Q: What does r2SCAN give for CaFe2N3 [Cmc21]?
A: The density ρ is 4.30 g/cm^3, the atomization energy per atom is 4.74 eV/atom and the N(E_F) is 0.34 per eV per atom.

Task: estimate the r2SCAN+U result for BaMgCo4O7 [Imm2].
Answer: theoretical E_g 0.84 eV